Simulation summary

amorphous In-Ga-Zn oxide (In:Ga:Zn = 1:1:4), O atom (bonded to 1 In, 1 Ga and 1 Zn at 1.81 to 2.14 Å), defect-free, quenched sample 3; DFT-r2SCAN (remark: such values missed their lab check; a learned potential made the glass); NQCC C_Q for ¹⁷O: 5.13 MHz; EFG asymmetry parameter η: 0.47
Nb2C (space group P-3m1), r2SCAN structure; r2SCAN + Boltzmann transport with a constant relaxation time (remark: this method missed its lab check on Hall coefficients for a constant mean free path; the lattice has imaginary phonons at 295 K in one or more functionals); low-field Hall coefficient R0 for H ∥ a at T = 295 K: -35.7 ×10⁻¹⁰ m³/C; ordinary weak-field Hall coefficient at 295 K with the field along the c axis (negative for electron-like carriers): -25.8 ×10⁻¹⁰ m³/C; 295 K ordinary Hall coeff. (low field, avg. over directions, − for electrons, + for holes): -32.4 ×10⁻¹⁰ m³/C
amorphous InGaZnO4 (cooled at 270 K/ps), Ga atom (bonded to 4 O; 3.01 Å from the defect) at interstitial H (charge +1; as a hydroxyl; nearest metals Zn at 2.5 Å, Zn at 2.5 Å, In at 2.7 Å, Ga at 3.0 Å and Ga at 3.0 Å); LAK on r2SCAN geometries (remark: such values missed their lab check; a learned potential made the glass); NQCC C_Q for Ga-71: -6.8 MHz
amorphous Si3N4 with 4.3 NH2 and 4.3 NH per nm², reaction [C2H2N3]* + Ru(EtCp)2 → EtCp* + [C2H2N3]Ru(EtCp) (Ru(EtCp)2 = bis(ethylcyclopentadienyl)ruthenium) at a full inhibitor layer of 1,2,4-triazole (bound by triazole + NH2* → C2H2N3* + NH3; 3.4 per nm²), 1.16 nm² cell; HSE06-D3(BJ)//r2SCAN+rVV10 (remark: not checked against measurements; from a constrained structure, not a true saddle; its edge-sharing tetrahedra may be unusually reactive; one patch of a glass that a learned potential made; the slab has a lower form); TS energy relative to separated reactants: 4.45 eV; activation energy from the adsorbed state: 5.40 eV
adsorbed SiBr₂ on Si-terminated tetragonal MoSi₂(112); rev-vdW-DF2 (remark: this method missed its lab check); chemisorption or physisorption energy (negative if bound): -2.22 eV; formation energy E_f with respect to gaseous HBr, SiH₄ and H₂: -2.44 eV
CsCl-type PdLu, cell and coordinates from the r²SCAN meta-GGA; DFT-r2SCAN; average carrier speed at the Fermi level: 8.76 ×10⁵ m/s
Si(100) (2×1) reconstructed surface with every dimer atom capped by one Cl, reaction Cl* + PH3 → PH2* + HCl, supercell area of 1.18 nm²; ωB97M-V//r2SCAN+rVV10 (remark: not checked against measurements; the gaseous product is hardly bound there); reaction energy before product desorption, relative to the separated reactants: 0.70 eV
O(2×2)/Ru(0001) surface with hcp-site O at 1/4 ML coverage, C atom (in C7H9Ru; bonded to 3 C and Ru) of the adsorbed product of the step Ru(EtCp)2 → Ru(EtCp)* + EtCp*, at a coverage of 0.99/nm²; r2SCAN on r2SCAN+rVV10 geometries (remark: the product may have lower forms); ground-state partial charge on C from Bader analysis: -0.10 e; final-state partial charge on C from Bader analysis, including the charge of the core hole: -1.19 e; number of electrons gained by the adsorbate on core-hole formation from Bader analysis, which overestimates the charge transfer: 0.90
Pt adatom on freestanding monolayer 1T-HfS₂; rev-vdW-DF2 (remark: not checked against measurements); zero-charge defect formation energy, bulk fcc platinum reservoir: 1.28 eV
alpha-Al2O3 (space group R-3c), Mg on Al's site next to interstitial H, charge -1, spin 1/2, about C3 symmetry, nucleus: Al with 6 O at 1.86 to 1.98 Å, 2.77 Å from the atom with the most spin, mean of 3 alike; DD-PBE0 on HSE06 geometries (remark: this charge is never the stable one); ²⁷Al nuclear quadrupole coupling constant (NQCC): -3.89 MHz; Voronoi spin population of the atom: -0.001 electrons
PbZrO3 (space group Pbam), H on O's site, on the 4g site with 2 Zr + 1 Pb neighbours at a mean 2.21 Å, with the pure elements as reservoirs; rev-vdW-DF2 with HSE06 band edges (remark: not checked against measurements); formation energy with the Fermi level at midgap: 3.69 eV; lowest-formation-energy charge state at midgap: 1 e
gas-phase reaction Ta(NEt2)5 → TaH(NEt2)4 + EtN=CHMe; transition-state theory on ωB97M-V//PBE0-D3(BJ) (remark: not checked against measurements); log10(k∞/s⁻¹) at 200 °C: -4.2; log10(k∞/s⁻¹) at 300 °C: -1.1; log10(k∞/s⁻¹) at 400 °C: 1.1
an O vacancy near the interface of amorphous Al2O3 on bixbyite In2O3(001), 4.7 Å into the bixbyite In2O3 from interface 1, at a site bonded to 4 In; DFT-HSE06 (remark: one site in one model); net spin polarization N↑ − N↓ in charge state 0: 0.00 μB; R_min(In-In) across the vacancy (charge 0): 3.31 angstrom
MgCp2 adsorbed on bare AlN(10-10), coverage 1.08 × 10¹⁴ cm⁻², molecular state; r2SCAN+rVV10 (remark: partly dissociated, with a bond stretched by over 18%); net Bader charge of the adsorbate: -0.05 e; adsorption-induced change in vacuum level, ΔE_vac: -0.90 eV
Rh(EtCp)(chd)/purge/H₂O/purge sequence for thermal Rh ALD on Rh(111), doses: 10 Pa for 2 s then 100 Pa for 10 s, with 5 s purges, chd: 1,3-cyclohexadiene; a mean-field microkinetic model on r2SCAN+rVV10//rev-vdW-DF2 (worse than guessing on published processes) (remark: this model missed its lab check; the model has no sink for the precursor's carbon, so any that stays limits growth; the slab's lower magnetic state isn't used; self-limited growth); net GPC (Rh, 400 °C): 2.0 atoms/nm²
saddle point for the gas-phase Rh(CH₂CHCH₂)(CO)₂ + N₂H₄ → Rh(NH₂NH)(CO)₂ + CH₃CHCH₂ protonolysis reaction, on the singlet potential energy surface; ωB97X-D3(BJ); Rh-C distance (breaking bond): 2.30 angstrom; Mayer bond order of the breaking Rh–C bond: 0.62; H-N distance (breaking bond): 1.43 angstrom; Mayer bond order of the breaking H–N bond: 0.32; d(Rh–N) of the forming bond: 2.05 angstrom; BO_Mayer(Rh–N) of the forming bond: 0.61
α-cristobalite SiO2(101) with 4.9 single silanols per nm², band of the bend of OH bonded to Si (one mode per cell) at the reacting site before the step Hf-O-H* + SiCl4 → Hf-O-SiCl3* + HCl (earlier: HfCl4 binds at O-H and loses Cl as HCl, then H2O replaces the grafted group's Cl with OH, releasing HCl (three times)), 1.6 nm² cell; DFT-PBEsol (remark: such values missed their lab check in r2SCAN+rVV10); ω_harm: 1106 cm-1
Zn-site-doped ZnO (P63mc, [Al]/([Al]+[Zn]) = 6.25%, N_Al = 2.6×10²¹ cm⁻³), non-SOC calculation, ordered array of neutral impurities, host at its undoped r2SCAN lattice constants; HSE06 on r2SCAN geometries (remark: not checked against measurements); electron–dopant scattering potential (rms matrix element × cell volume) for states 0.60 Å⁻¹ apart and 1.05 eV from the band edge: 25 eV Å³
amorphous 2:1:1 indium-gallium-zinc oxide, O atom (bonded to 1 Ga and 2 Zn; 3.19 Å from the defect) at interstitial H (charge +1; as a hydroxyl; nearest metals Zn at 2.2 Å, Ga at 2.4 Å, Zn at 2.4 Å, In at 2.6 Å and In at 2.8 Å); DFT-r2SCAN (remark: not checked against measurements; a learned potential made the glass; without the cell's charged background, about 0.2 eV higher per unit of positive charge; with the core hole its sign may differ); O 1s binding energy shift in the initial-state approximation, relative to the O mean in the pristine film: 0.07 eV; O 1s BE shift (initial state only, same atom, defective minus pristine): 0.02 eV
Al₂Cu (space group I4/mcm), vacancy-assisted Sn migration, at an Al lattice site with a paired Al vacancy, rich limits bounded by the pure elements or by spontaneously forming vacancies, no competing compounds included; DFT-r2SCAN (remark: this method missed its lab check; an upper bound; diffusion in real samples may be far faster); diffusion activation energy at the equilibrium vacancy concentration under Cu-rich conditions: 1.63 eV; diffusion activation energy at the equilibrium vacancy concentration under Al-rich conditions: 1.87 eV
gaseous NiCl2(OMe2)⁺, doublet, cation of: dichloro(dimethyl ether)nickel; ωB97X-D3(BJ) (remark: a ground state's spin is unsure); Hirshfeld spin population on the dimethyl ether ligand: 0.08
[MoF₂(OH)₂(H₂O)₂] dissolved in water, distorted octahedral, triplet; ωB97M-V/SMD//B3LYP-D4 with no outer waters; lowest Mo–F WBI: 0.55; max. WBI(Mo–F): 0.56; WBI_min(Mo–OH): 0.82; maximum Mo–OH Wiberg bond index: 0.89; smallest Wiberg bond order among the Mo–OH2 bonds: 0.23; max. WBI(Mo–OH2): 0.29
a free-standing (111) film of 5 cation layers cut from monoclinic (P21/c) Hf0.5Zr0.5O2, Hf and Zr in alternate planes, 1×2 cell, bare; r2SCAN on r2SCAN+rVV10 geometries (remark: not checked against measurements); surface energy σ (mean of both faces): 1.41 J m⁻²; ΔE_tot w.r.t. the bulk P21/c phase: 431.1 meV per cation; size of the vacuum-level shift from one face to the other: 0.01 eV
gas-phase reaction MoOF4 + Si(OH)(CH3)(OSiH3)2 → Mo(OSi(CH3)(OSiH3)2)(OH)F4, second reactant: a molecular model of a silanol beside a methyl; surface modeled: a low-k organosilicate; r2SCAN-D4//ωB97X-D3(BJ) (remark: not checked against measurements); ΔH‡ (298 K, singlet path, vs. separated reactants): 55.2 kJ mol⁻¹